Simulation summary

Sc-Pt-Sn compound ScPt$_{12}$Sn$_3$ [P4/mmm, No. 123], neutral $\mathrm{V_{Pt}}$ (site 5 of 5), 32-atom cell
functional: HSE
density of electronic states g(E) within roughly 0.4 eV on either side of the Fermi level: 0.355 states/eV per atom

Pd$_2$NiTe$_2$ (palladium nickel telluride) [Ibam, No. 72], (010) surface plane, 11.3 Å film
functional: r²SCAN
workfunction: 4.61 eV

Ba$_2$Au$_3$Ga$_4$Ge (barium gold gallium germanide) [C222, No. 21], $\mathrm{Si_{Ga}}$ (site 2 of 3), 1 in 12
functional: rev-vdW-DF2
density of electronic states g(E) within roughly 0.4 eV on either side of the Fermi level: 0.468 states/eV per atom

Cu2SbPS6 [Cm]
functional: PBE0-1/3
theoretical band-gap energy: 2.87 eV

Ba-Mg-Au compound BaMg$_2$Au [Cmcm, No. 63], (001) surface plane, 8.4 Å film
functional: HSE
remark: doubtful: it includes the strain energy of another functional's geometry
specific surface energy: 0.66 J/m2

Ti$_2$IrRhNi$_2$Al$_2$ [P$\bar{4}$m2, No. 115], neutral $\mathrm{V_{Al}}$, 32-atom cell, from the pure elements
functional: GGA-PBEsol
formation enthalpy: 3.07 eV

Sn$_2$ZnO$_3$ (tin zinc oxide) [Pmmn, No. 59], neutral $\mathrm{V_{O}}$ (next to 3 Sn and 1 Zn), 24-atom cell
functional: HSE
theoretical maximum bandgap in the neighbourhood of the Fermi energy: 0.707 eV
theoretical HOMO-LUMO gap: 0.707 eV

SrMg$_2$PtGe (strontium magnesium platinum germanide) [I4mm, No. 107]
functional: SG4
density of electronic states g(E) within roughly 0.2 eV on either side of the Fermi level: 0.459 states/eV per atom

Co$_3$Pd$_2$CuSe$_8$ (cobalt palladium copper selenide) [R3m, No. 160]
functional: r²SCAN
density of electronic states g(E) within roughly 0.4 eV on either side of the Fermi level: 0.417 states/eV per atom

In$_6$Se$_3$S$_2$ [C2/m, No. 12], neutral $\mathrm{S_{i}}$, 33-atom cell
functional: r²SCAN
max. displacement of host atoms: 1.781 Å

CoPtSi (cobalt platinum silicide) [F$\bar{4}$3m, No. 216]
functional: MS-B86bl
remark: doubtful: it includes the strain energy of another functional's geometry
formation energy: -0.53 eV per atom

Ga$_4$P$_3$Sb(100) slab [I$\bar{4}$2m, No. 121], 5.6 Å film
functional: r²SCAN
remark: doubtful: it includes the strain energy of another functional's geometry
specific surface energy: 1.07 J/m2

In$_3$Ga$_3$P$_2$Sb$_4$ [Cm, No. 8], $\mathrm{Al_{In}}$ (site 3 of 3), 1 in 9
functional: PET-OMAD-S (machine-learned potential)
substitutional energy: -0.43 eV

Sc-Ru-Pt compound Sc$_3$RuPt$_2$ [P$\bar{3}$m1, No. 164], (10$\bar{1}$0) surface plane, 11.8 Å film
functional: HSE
remark: doubtful
density of electronic states g(E) within roughly 0.2 eV on either side of the Fermi level: 0.386 states/eV per atom

MgY$_2$CoC (magnesium yttrium cobalt carbide) [P4/mmm, No. 123]
functional: optPBE-vdW
density of electronic states g(E) within roughly 0.4 eV on either side of the Fermi level: 0.613 states/eV per atom

Nb$_2$WMoS$_8$ (niobium tungsten molybdenum sulfide) [Pm, No. 6]
functional: OFR2
density of electronic states g(E) within roughly 0.4 eV on either side of the Fermi level: 0.483 states/eV per atom